Relaxed structures from a DFT study of chd adsorbed on Ru(0001) precovered with 1.3 PhEt per nm²

They can include metastable forms and reference structures, such as a clean host or a free molecule. Learned potentials proposed many of the starting structures, and made any amorphous part.

A slab (C22H28Ru100), relaxed in rev-vdW-DF2 with the first 50 atoms held:
150
Lattice="13.5531 0 0 -6.7765 11.7373 0 0 0 25" pbc="T T F"
Ru 0 1.565 6
Ru 2.711 1.565 6
Ru 5.421 1.565 6
Ru 8.132 1.565 6
Ru 10.842 1.565 6
Ru -1.355 3.912 6
Ru 1.355 3.912 6
Ru 4.066 3.912 6
Ru 6.777 3.912 6
Ru 9.487 3.912 6
Ru -2.711 6.26 6
Ru 0 6.26 6
Ru 2.711 6.26 6
Ru 5.421 6.26 6
Ru 8.132 6.26 6
Ru -4.066 8.607 6
Ru -1.355 8.607 6
Ru 1.355 8.607 6
Ru 4.066 8.607 6
Ru 6.776 8.607 6
Ru -5.421 10.955 6
Ru -2.711 10.955 6
Ru 0 10.955 6
Ru 2.711 10.955 6
Ru 5.421 10.955 6
Ru 1.355 0.782 8.138
Ru 4.066 0.782 8.138
Ru 6.777 0.782 8.138
Ru 9.487 0.782 8.138
Ru 12.198 0.782 8.138
Ru 0 3.13 8.138
Ru 2.711 3.13 8.138
Ru 5.421 3.13 8.138
Ru 8.132 3.13 8.138
Ru 10.843 3.13 8.138
Ru -1.355 5.477 8.138
Ru 1.355 5.477 8.138
Ru 4.066 5.477 8.138
Ru 6.777 5.477 8.138
Ru 9.487 5.477 8.138
Ru -2.711 7.825 8.138
Ru 0 7.825 8.138
Ru 2.711 7.825 8.138
Ru 5.421 7.825 8.138
Ru 8.132 7.825 8.138
Ru -4.066 10.172 8.138
Ru -1.355 10.172 8.138
Ru 1.355 10.172 8.138
Ru 4.066 10.172 8.138
Ru 6.777 10.172 8.138
Ru 6.77 8.601 10.244
Ru -0.001 10.96 10.248
Ru -0.001 1.567 10.261
Ru 2.701 1.568 10.276
Ru 5.427 1.56 10.279
Ru 8.128 1.558 10.274
Ru 10.839 1.556 10.278
Ru -1.344 3.914 10.283
Ru 1.349 3.914 10.261
Ru 4.064 3.905 10.285
Ru 6.774 3.91 10.277
Ru 9.489 3.917 10.284
Ru 0.005 6.248 10.27
Ru -2.704 6.253 10.273
Ru 2.719 6.261 10.269
Ru 5.424 6.261 10.277
Ru 8.129 6.263 10.281
Ru -4.062 8.61 10.259
Ru -1.354 8.602 10.262
Ru 1.355 8.601 10.269
Ru 4.067 8.604 10.27
Ru -5.417 10.944 10.275
Ru 5.417 10.947 10.29
Ru -2.704 10.959 10.287
Ru 2.703 10.956 10.288
Ru 1.392 0.78 12.316
Ru 9.518 0.782 12.337
Ru 12.189 0.784 12.311
Ru 2.734 3.112 12.327
Ru 10.802 3.128 12.334
Ru 5.399 3.16 12.333
Ru 8.118 3.177 12.327
Ru 4.032 5.446 12.329
Ru 6.778 5.439 12.342
Ru 1.369 5.506 12.35
Ru 9.485 5.478 12.323
Ru -2.713 7.809 12.312
Ru 0 7.823 12.315
Ru 2.697 7.793 12.319
Ru -4.057 10.175 12.33
Ru 4.057 10.187 12.345
Ru 4.009 0.807 12.355
Ru -1.363 5.503 12.431
Ru 5.38 7.779 12.448
Ru 8.158 7.814 12.372
Ru 1.372 10.15 12.372
Ru -1.383 10.152 12.364
Ru 6.777 10.197 12.362
Ru 6.798 0.842 12.453
Ru -0.028 3.066 12.48
H 10.597 2.962 14.242
C 0.066 5.01 14.357
C 5.47 9.375 14.406
C -1.321 11.718 14.4
C 7.903 0.152 14.481
C 0.352 3.598 14.542
H 0.929 5.71 14.48
C 6.542 7.165 14.474
C 7.859 7.783 14.511
C 7.945 9.217 14.484
C 0.047 9.65 14.487
C 6.758 10.033 14.501
C -1.252 10.273 14.5
C 1.247 10.439 14.514
C 6.628 0.818 14.598
C -0.737 2.671 14.586
C -1.262 5.526 14.603
C 5.329 7.938 14.595
H 4.488 0.443 14.67
H 8.17 3.238 14.716
H 4.081 5.361 14.747
H 4.595 9.988 14.686
H 8.799 0.717 14.774
H 6.498 6.104 14.759
H 3.2 7.767 14.843
H 0.118 8.599 14.795
H -4.664 9.688 14.787
H -0.489 1.66 14.926
H 5.666 2.717 14.895
H 1.359 3.307 14.853
H -1.305 6.581 14.903
H 8.683 7.21 14.945
H -2.093 9.731 14.939
H 6.813 11.035 14.933
C 11.439 3.159 14.994
H 2.146 10.01 14.963
C 6.434 2.093 15.403
C -2.17 4.627 15.418
H 10.341 4.988 15.367
C 4.123 7.458 15.386
C 7.68 2.925 15.664
C 4.057 5.966 15.678
H 11.072 2.515 15.816
H 7.422 3.85 16.202
H 3.119 5.716 16.196
H 8.424 2.379 16.265
H 4.894 5.633 16.31
H 4.11 8.011 16.346
H 5.989 1.805 16.376
H -1.856 4.695 16.48

A slab (C22H28Ru100), relaxed in rev-vdW-DF2 with the first 50 atoms held:
150
Lattice="13.5531 0 0 -6.7765 11.7373 0 0 0 25" pbc="T T F"
Ru 0 1.565 6
Ru 2.711 1.565 6
Ru 5.421 1.565 6
Ru 8.132 1.565 6
Ru 10.842 1.565 6
Ru -1.355 3.912 6
Ru 1.355 3.912 6
Ru 4.066 3.912 6
Ru 6.777 3.912 6
Ru 9.487 3.912 6
Ru -2.711 6.26 6
Ru 0 6.26 6
Ru 2.711 6.26 6
Ru 5.421 6.26 6
Ru 8.132 6.26 6
Ru -4.066 8.607 6
Ru -1.355 8.607 6
Ru 1.355 8.607 6
Ru 4.066 8.607 6
Ru 6.776 8.607 6
Ru -5.421 10.955 6
Ru -2.711 10.955 6
Ru 0 10.955 6
Ru 2.711 10.955 6
Ru 5.421 10.955 6
Ru 1.355 0.782 8.138
Ru 4.066 0.782 8.138
Ru 6.777 0.782 8.138
Ru 9.487 0.782 8.138
Ru 12.198 0.782 8.138
Ru 0 3.13 8.138
Ru 2.711 3.13 8.138
Ru 5.421 3.13 8.138
Ru 8.132 3.13 8.138
Ru 10.843 3.13 8.138
Ru -1.355 5.477 8.138
Ru 1.355 5.477 8.138
Ru 4.066 5.477 8.138
Ru 6.777 5.477 8.138
Ru 9.487 5.477 8.138
Ru -2.711 7.825 8.138
Ru 0 7.825 8.138
Ru 2.711 7.825 8.138
Ru 5.421 7.825 8.138
Ru 8.132 7.825 8.138
Ru -4.066 10.172 8.138
Ru -1.355 10.172 8.138
Ru 1.355 10.172 8.138
Ru 4.066 10.172 8.138
Ru 6.777 10.172 8.138
Ru 6.773 3.913 10.246
Ru 5.427 10.956 10.241
Ru 0.001 1.56 10.282
Ru 2.713 1.565 10.277
Ru 5.426 1.57 10.278
Ru 8.123 1.569 10.289
Ru 10.839 1.569 10.262
Ru -1.358 3.92 10.266
Ru 1.355 3.915 10.286
Ru 4.072 3.91 10.273
Ru 9.494 3.919 10.264
Ru -2.704 6.254 10.262
Ru -0.001 6.254 10.262
Ru 2.709 6.258 10.286
Ru 5.427 6.256 10.288
Ru 8.142 6.259 10.278
Ru -4.073 8.617 10.269
Ru -1.337 8.598 10.282
Ru 1.347 8.608 10.265
Ru 4.078 8.614 10.278
Ru 6.781 8.61 10.265
Ru -5.424 10.959 10.277
Ru -2.707 10.952 10.287
Ru 0 10.952 10.279
Ru 2.712 10.962 10.281
Ru 4.044 0.743 12.333
Ru 9.475 0.789 12.332
Ru -0.003 3.128 12.319
Ru 2.66 3.124 12.329
Ru 10.858 3.13 12.312
Ru 1.4 5.469 12.348
Ru 4.034 5.506 12.344
Ru 9.509 5.488 12.32
Ru -2.736 7.832 12.325
Ru 2.744 7.825 12.303
Ru 5.42 7.815 12.34
Ru 8.158 7.827 12.313
Ru -4.027 10.169 12.326
Ru -1.359 10.194 12.332
Ru 1.342 10.188 12.324
Ru 6.787 0.726 12.357
Ru 1.399 0.803 12.351
Ru 12.197 0.814 12.368
Ru 5.368 3.104 12.421
Ru 8.162 3.121 12.366
Ru 6.786 5.505 12.375
Ru 6.829 10.149 12.426
Ru 4.046 10.164 12.365
Ru -1.39 5.441 12.499
Ru 0.053 7.844 12.457
H -2.984 7.889 14.237
C 6.667 2.407 14.423
C 5.386 4.509 14.441
C 0.436 6.583 14.373
C 5.524 9.45 14.431
C 6.778 11.566 14.441
C 12.318 0.587 14.508
C 7.916 3.139 14.508
C 7.865 4.578 14.497
C 6.612 5.28 14.518
C -0.579 5.544 14.53
H 1.487 6.272 14.532
C 4.266 10.167 14.51
C 4.294 11.604 14.486
C 5.384 3.067 14.559
C -1.959 5.902 14.612
C 0.094 7.964 14.625
C 6.8 10.125 14.565
H 0.926 0.362 14.72
H 6.699 1.337 14.696
H 4.455 5.027 14.723
H 5.496 8.384 14.713
H 10.16 0.4 14.787
H 8.76 5.129 14.806
H 12.345 1.588 14.945
H -0.245 4.563 14.88
H 8.013 8.395 14.934
H 0.925 8.615 14.92
H 3.399 9.659 14.941
H 4.203 1.317 14.951
H 8.785 2.646 14.953
H 3.296 2.835 14.994
H -2.621 5.121 14.999
H 6.575 6.276 14.967
C -2.345 7.32 14.999
H -4.663 9.929 14.999
C 4.259 2.373 15.288
H -1.469 9.271 15.34
C 7.936 9.445 15.29
C -1.174 8.21 15.414
H -3.086 7.271 15.82
H -0.948 8.014 16.483
C 4.432 2.429 16.812
C 7.767 9.478 16.814
H 5.37 1.942 17.12
H 6.838 8.973 17.121
H 4.461 3.47 17.167
H -5.83 10.514 17.182
H 3.601 1.918 17.319
H -4.944 8.976 17.315

A slab (C22H28Ru100), relaxed in rev-vdW-DF2 with the first 50 atoms held:
150
Lattice="13.5531 0 0 -6.7765 11.7373 0 0 0 25" pbc="T T F"
Ru 0 1.565 6
Ru 2.711 1.565 6
Ru 5.421 1.565 6
Ru 8.132 1.565 6
Ru 10.842 1.565 6
Ru -1.355 3.912 6
Ru 1.355 3.912 6
Ru 4.066 3.912 6
Ru 6.777 3.912 6
Ru 9.487 3.912 6
Ru -2.711 6.26 6
Ru 0 6.26 6
Ru 2.711 6.26 6
Ru 5.421 6.26 6
Ru 8.132 6.26 6
Ru -4.066 8.607 6
Ru -1.355 8.607 6
Ru 1.355 8.607 6
Ru 4.066 8.607 6
Ru 6.776 8.607 6
Ru -5.421 10.955 6
Ru -2.711 10.955 6
Ru 0 10.955 6
Ru 2.711 10.955 6
Ru 5.421 10.955 6
Ru 1.355 0.782 8.138
Ru 4.066 0.782 8.138
Ru 6.777 0.782 8.138
Ru 9.487 0.782 8.138
Ru 12.198 0.782 8.138
Ru 0 3.13 8.138
Ru 2.711 3.13 8.138
Ru 5.421 3.13 8.138
Ru 8.132 3.13 8.138
Ru 10.843 3.13 8.138
Ru -1.355 5.477 8.138
Ru 1.355 5.477 8.138
Ru 4.066 5.477 8.138
Ru 6.777 5.477 8.138
Ru 9.487 5.477 8.138
Ru -2.711 7.825 8.138
Ru 0 7.825 8.138
Ru 2.711 7.825 8.138
Ru 5.421 7.825 8.138
Ru 8.132 7.825 8.138
Ru -4.066 10.172 8.138
Ru -1.355 10.172 8.138
Ru 1.355 10.172 8.138
Ru 4.066 10.172 8.138
Ru 6.777 10.172 8.138
Ru 9.481 3.907 10.246
Ru -0.005 1.565 10.259
Ru 2.706 1.558 10.277
Ru 5.424 1.567 10.276
Ru 8.136 1.572 10.278
Ru 10.832 1.572 10.289
Ru -1.347 3.922 10.272
Ru 1.357 3.91 10.27
Ru 4.068 3.912 10.287
Ru 6.783 3.904 10.278
Ru 8.131 6.242 10.29
Ru -2.702 6.254 10.273
Ru 0.009 6.265 10.28
Ru 2.711 6.262 10.26
Ru 5.418 6.256 10.289
Ru -4.061 8.612 10.261
Ru -1.351 8.611 10.274
Ru 1.362 8.606 10.265
Ru 4.068 8.607 10.271
Ru 6.781 8.615 10.279
Ru 0.002 10.948 10.279
Ru -5.416 10.955 10.259
Ru -2.711 10.952 10.258
Ru 2.705 10.952 10.288
Ru 5.418 10.959 10.263
Ru 6.75 0.748 12.33
Ru 9.492 0.739 12.343
Ru 4.081 0.785 12.334
Ru 12.186 0.788 12.322
Ru 0.008 3.119 12.309
Ru 2.725 3.123 12.317
Ru 5.375 3.121 12.335
Ru -1.337 5.484 12.322
Ru 4.091 5.464 12.328
Ru -2.71 7.849 12.309
Ru 5.451 7.817 12.32
Ru 8.136 7.812 12.315
Ru -1.371 10.176 12.322
Ru 1.342 10.198 12.323
Ru 4.083 10.191 12.32
Ru 1.359 0.808 12.397
Ru 10.867 3.122 12.37
Ru 1.357 5.419 12.441
Ru 6.733 5.495 12.36
Ru 9.495 5.499 12.362
Ru -4.068 10.115 12.379
Ru 6.798 10.162 12.372
Ru 8.081 3.083 12.461
Ru -0.041 7.852 12.456
Ru 2.769 7.866 12.453
H 3.755 0.671 14.415
C 8.093 4.604 14.398
C 9.254 2.445 14.472
C 10.545 3.113 14.514
C 10.57 4.55 14.503
C 9.355 5.316 14.502
C 0.679 5.782 14.535
C 2.111 5.768 14.519
C 2.856 7.025 14.524
C -0.035 7.061 14.538
C 0.706 8.288 14.529
C -4.716 9.846 14.454
C 7.414 10.297 14.451
C -6.318 11.733 14.482
C 1.567 0.903 14.576
C 8.011 3.168 14.606
C 2.174 8.288 14.567
H 13.002 0.38 14.699
H 6.773 0.57 14.681
H 9.252 1.38 14.748
H 7.187 5.18 14.666
H -4.653 8.77 14.707
H -2.065 5.048 14.828
H 1.299 1.925 14.872
H 5.895 2.975 14.919
H 2.625 4.884 14.906
H 9.357 6.318 14.941
H 3.877 6.991 14.916
H 0.212 9.181 14.926
H 11.387 2.576 14.96
H 0.167 4.912 14.953
H -1.043 7.081 14.961
H 3.902 9.488 15.033
H 6.668 9.7 14.996
H 2.387 10.395 14.96
C 2.902 0.419 15.116
C 2.83 9.441 15.303
C 6.834 2.641 15.41
H -2.802 10.289 15.403
C -3.842 10.657 15.415
C 6.789 1.138 15.638
H 3.158 0.999 16.023
H 7.655 0.78 16.217
H 5.875 0.858 16.183
H 6.857 3.15 16.394
H -4.233 10.5 16.442
C 2.675 9.312 16.825
H 1.613 9.29 17.114
H 3.144 8.386 17.192
H 3.149 10.162 17.339

A slab (C22H28Ru100), relaxed in rev-vdW-DF2 with the first 50 atoms held:
150
Lattice="13.5531 0 0 -6.7765 11.7373 0 0 0 25" pbc="T T F"
Ru 0 1.565 6
Ru 2.711 1.565 6
Ru 5.421 1.565 6
Ru 8.132 1.565 6
Ru 10.842 1.565 6
Ru -1.355 3.912 6
Ru 1.355 3.912 6
Ru 4.066 3.912 6
Ru 6.777 3.912 6
Ru 9.487 3.912 6
Ru -2.711 6.26 6
Ru 0 6.26 6
Ru 2.711 6.26 6
Ru 5.421 6.26 6
Ru 8.132 6.26 6
Ru -4.066 8.607 6
Ru -1.355 8.607 6
Ru 1.355 8.607 6
Ru 4.066 8.607 6
Ru 6.776 8.607 6
Ru -5.421 10.955 6
Ru -2.711 10.955 6
Ru 0 10.955 6
Ru 2.711 10.955 6
Ru 5.421 10.955 6
Ru 1.355 0.782 8.138
Ru 4.066 0.782 8.138
Ru 6.777 0.782 8.138
Ru 9.487 0.782 8.138
Ru 12.198 0.782 8.138
Ru 0 3.13 8.138
Ru 2.711 3.13 8.138
Ru 5.421 3.13 8.138
Ru 8.132 3.13 8.138
Ru 10.843 3.13 8.138
Ru -1.355 5.477 8.138
Ru 1.355 5.477 8.138
Ru 4.066 5.477 8.138
Ru 6.777 5.477 8.138
Ru 9.487 5.477 8.138
Ru -2.711 7.825 8.138
Ru 0 7.825 8.138
Ru 2.711 7.825 8.138
Ru 5.421 7.825 8.138
Ru 8.132 7.825 8.138
Ru -4.066 10.172 8.138
Ru -1.355 10.172 8.138
Ru 1.355 10.172 8.138
Ru 4.066 10.172 8.138
Ru 6.777 10.172 8.138
Ru -2.71 6.253 10.25
Ru 0.004 1.562 10.283
Ru 2.724 1.568 10.272
Ru 5.43 1.572 10.276
Ru 8.13 1.564 10.263
Ru 10.839 1.562 10.287
Ru -1.352 3.921 10.28
Ru 1.361 3.911 10.273
Ru 4.072 3.909 10.277
Ru 6.776 3.911 10.264
Ru 9.492 3.913 10.27
Ru -0.001 6.251 10.256
Ru 2.71 6.262 10.276
Ru 5.425 6.262 10.277
Ru 8.133 6.257 10.288
Ru -4.077 8.615 10.275
Ru -1.338 8.6 10.275
Ru 1.349 8.599 10.276
Ru 4.07 8.61 10.262
Ru 6.789 8.616 10.276
Ru -5.425 10.959 10.251
Ru -2.707 10.958 10.278
Ru 0 10.954 10.272
Ru 2.709 10.959 10.283
Ru 5.432 10.953 10.269
Ru 4.083 0.792 12.317
Ru 9.511 0.763 12.327
Ru -0.006 3.122 12.322
Ru 10.874 3.105 12.318
Ru 2.684 3.174 12.321
Ru 4.049 5.499 12.32
Ru 6.778 5.511 12.319
Ru 9.487 5.493 12.313
Ru -2.714 7.818 12.315
Ru 5.4 7.798 12.324
Ru 8.13 7.777 12.341
Ru 2.766 7.854 12.317
Ru -1.342 10.158 12.312
Ru 1.379 10.158 12.322
Ru 4.023 10.163 12.32
Ru 6.779 0.723 12.44
Ru 1.382 0.818 12.403
Ru 12.166 0.8 12.351
Ru 8.184 3.152 12.434
Ru 1.405 5.472 12.353
Ru 0.044 7.83 12.434
Ru -4.049 10.171 12.356
Ru 6.725 10.152 12.425
Ru 5.383 3.174 12.46
Ru -1.393 5.443 12.475
H -2.921 7.953 14.219
C 0.402 6.468 14.326
C -5.5 9.542 14.432
C 6.608 11.537 14.44
C 2.296 0.071 14.507
C 0.995 0.662 14.538
C 6.047 1.091 14.521
C 7.479 1.066 14.525
C 8.227 2.321 14.519
C 5.339 2.375 14.532
C 7.529 3.569 14.525
C -0.657 5.479 14.514
H 1.449 6.105 14.467
C -4.309 10.366 14.492
C 6.061 3.616 14.567
C -2.019 5.909 14.58
C 0.141 7.864 14.602
C 6.723 10.099 14.563
H 12.413 0.241 14.72
H 8.162 8.479 14.707
H 5.521 0.222 14.927
H 7.984 0.182 14.925
H 3.138 0.673 14.856
H 0.864 1.666 14.949
H 9.25 2.295 14.905
H 8.05 4.446 14.921
H -0.371 4.484 14.868
H -2.739 5.167 14.941
H 5.651 8.269 14.911
H 1.012 8.461 14.897
H 4.33 2.39 14.959
H 5.916 5.73 14.969
C -2.328 7.341 14.981
H 4.66 9.727 15.02
H -3.423 9.961 14.988
H 4.376 4.871 15.052
C 5.447 4.788 15.312
C 5.653 9.314 15.284
C -1.105 8.152 15.413
H -1.334 9.232 15.379
H -3.075 7.32 15.799
H -0.888 7.91 16.474
C 5.614 4.647 16.831
C 5.847 9.325 16.806
H 6.678 4.585 17.11
H 6.815 8.879 17.084
H 5.117 3.737 17.2
H 5.825 10.354 17.198
H 5.052 8.752 17.305
H 5.177 5.512 17.352
